Computed values

the reaction CH3CH(CH3)O* + N2H4* → CH3CH(CH3)OH* + NH2NH* on N/Ti-terminated TiN(100) | rev-vdW-DF2 (remark: this method missed its lab check; a lower minimum lies just before the saddle; the top lies below the separated reactants or products) | Ea relative to separately adsorbed reactants: 0.43 eV
gas-phase electron–CH4 collision process yielding the CH3⁺ fragment ion, a neutral H atom and 2 free electrons | CCSD(T)//ωB97X-D3(BJ) | thermochemical threshold at 0 K: 14.24 eV
beta-silicon nitride in P6_3/m, Hf substituting for Si, charge -1, spin 1/2, about Cs symmetry, nucleus: N with 3 Si at 1.72 to 1.76 Å, 3.19 Å from the atom with the most spin | r2SCAN on HSE06 geometries (remark: in a test radical the isotropic part was over 25% off the all-electron value) | ¹⁴N isotropic hyperfine coupling constant: 37.5 MHz | dipolar hyperfine coupling T of ¹⁴N (A∥ = A_iso + 2T): 1.92 MHz
an interstitial O2 molecule in amorphous Ga-Zn oxide (Ga:Zn = 1:1), at a site beside a void where it rests at charge 0 as a triplet O2 molecule, with O bonded to Zn at 2.46 Å, and O bonded to no metal, Fermi level at the conduction band minimum, against O2 gas | HSE06 (relaxed in HSE06) (remark: a learned potential made the glass; not checked against measurements, and a related check on crystals missed; without dispersion; one site in one model) | formation energy in charge state 0: 0.81 eV | formation energy in charge state -1: 0.14 eV | formation energy in charge state -2: -0.84 eV
clean Mo(110), trimethylindium adsorbed on a full inhibitor layer of (dimethylamino)trimethylsilane (bound by SiMe3(NMe2) → SiC5H14N* + ½ H2; 2.0 per nm²), 1.54 nm² cell | optB88-vdW//r2SCAN+rVV10 (remark: not checked against measurements) | molecular adsorption energy (negative if bound): -0.54 eV
clean Ru(0001), surface Ru atom (bonded to 9 Ru, and to N and Mo of the adsorbate; 0.2 Å above the adsorbate-free surface's top heavy atom; one of 3 alike) beside intact adsorbed Mo(NMe2)4, coverage 0.99 per nm² | r2SCAN ΔSCF on r2SCAN+rVV10 geometries (remark: its lab check passed, but had no case like this) | Ru 3d5/2 XPS peak position on a Fermi-referenced binding-energy scale calibrated with one measured line: 279.98 eV | Ru 3d5/2 BE shift from the substrate signal: -0.01 eV | initial-state part of BE(Ru 3d5/2) − BE(substrate Ru 3d5/2): -0.06 eV | Ru 3d5/2 XPS shift due to final-state effects, measured from the substrate's own peak: 0.05 eV
amorphous InGaZnO_x (In/Ga/Zn molar ratio 3/1/1), O atom (bonded to 3 In and 1 Zn; 2.66 Å from the defect) at interstitial H (charge -1; as a hydroxyl; nearest metals In at 2.4 Å, In at 2.5 Å, In at 2.9 Å, Ga at 2.9 Å and Ga at 3.3 Å) | HSE06 on r2SCAN geometries (remark: such values missed their lab check; a learned potential made the glass; metals trap two of the electrons, and in HSE06 such forms are almost never as stable as charge +1) | C_Q (e²qQ/h) of ¹⁷O: 3.51 MHz
Sc-doped wurtzite AlN with Sc on 27.1% of cation sites, stress-free, one quasi-random Al35Sc13N48 cell | r2SCAN+rVV10 | crystallographic density: 3.369 g/cm3 | effective IR-active phonon frequency for E ⊥ c: 624 1/cm | effective IR-active phonon frequency for E ∥ c: 516 1/cm